Calculated properties

[r²SCAN] Al₅As₄Sb (R3m): ρ = 3.829 g cm⁻³, average nearest-neighbor distance ⟨dNN⟩ = 2.476 angstrom, cell parameter a = 4.084 angstrom, average distance from the Al site to its 4 nearest neighbors = 2.504 angstrom
[r²SCAN] BaSiP₂O₈ (C2/m): theoretical bandgap = 6.22 eV
[GGA-PBEsol] lanthanum yttrium gold germanide LaYAuGe (Amm2): νH = 0.312, longitudinal wave speed cL in a polycrystal = 3.787 km/s, polycrystalline transverse sound velocity = 1.978 km/s, θD from the mean sound velocity = 225.3 K
[revPBE0+SOC] sodium scandium bismuth oxide NaSc₂BiO₆ (R3), pressure: 8 GPa: theoretical minimum direct band gap = 4.500 eV
[rev-vdW-DF2] Pt₂HfSe₃Te₃ (P3m1): enthalpy of formation = -0.55 eV/atom
[PET-OMat-S (machine-learned potential)] copper mercury gallium telluride CuHg₂GaTe₄ (I4̄2m): volume = 32.3 A^3/atom
[GGA-PBEsol] zirconium oxide Zr₃O (R3̄c) (remark: without LO-TO splitting): maximum zone-center phonon frequency (no LO-TO splitting) = 454 cm-1
[GGA-PBEsol] intermetallic NbMo₃ (P4/mmm): cell parameter a = 4.470 angstrom, lattice parameter c = 3.163 angstrom, ρ = 10.00 g cm⁻³, average nearest-neighbor distance ⟨dNN⟩ = 2.738 angstrom
[DD-RSH-CAM] B3 BeSe, (110)-plane biaxial strain: -1.6%: theoretical bandgap = 3.72 eV; vs measured: unstrained BeSe (F-43m): band gap 4.0 eV
[GGA-PBEsol] Ba3CaAg4Sn4 (C2): longitudinal wave speed cL in a polycrystal = 3.367 km/s, polycrystalline transverse sound velocity = 1.864 km/s, θD from the mean sound velocity = 204.9 K
[r²SCAN] intermetallic Hf₂WPd (P4/mmm), +3% uniaxial deformation along [110]: theoretical bandgap = 0.00 eV
[LDA] β-As2Te3 (R-3m), -1.5% uniaxial strain along [0001]: lowest zone-centre optic mode frequency (negative when imaginary) = 47.50 cm-1
[revTPSS] gallium tantalum oxide GaTaO₄ (Cmmm): volume = 11.1 A^3/atom
[HSE] GePb₃C₃Sn (R3m): D(E) averaged from about 0.2 eV below to about 0.2 eV above EF = 0.247 states/eV per atom
[HSE] AgLaSSe (R3̄m): electron effective mass = 0.43 m_e
[r²SCAN] GaV₂C MAX phase: theoretical bandgap = 0.00 eV
[GGA-PBEsol] Ta3Ti2CN4 (P3m1): volume = 10.4 A^3/atom
[LDA] GaIn₅AsPSb₄ (Cm), -0.5% uniaxial deformation along [100]: E_strained − E_unstrained = 0.119 meV atom⁻¹, uniaxial normal stress (compression negative) = -0.253 GPa
[HSE] Sr2YAgSe4 (P2/m): mean bond length at the Sr site for 6-fold coordination = 3.094 angstrom
[optB88-vdW] Pb3SnSeTe3 (P4/mmm), +2% biaxial strain in the (001) plane: lowest zone-centre optic mode frequency (negative when imaginary) = -66.13 cm-1
[WC] intermetallic WVPd₄ (P4/mmm): D(E) averaged from about 0.2 eV below to about 0.2 eV above EF = 0.888 states/eV per atom
[HSE] vanadium zinc aluminum carbide V₄ZnAlC₂ (P6̄m2): theoretical bandgap = 0.00 eV
[GGA-PBEsol] Mg₅S₄Se (I4/mmm): volume = 17.9 A^3/atom
[HISS] TiNi2Si2 (I4/mmm): lowest zone-centre optic mode frequency (negative when imaginary) = 148.6 cm-1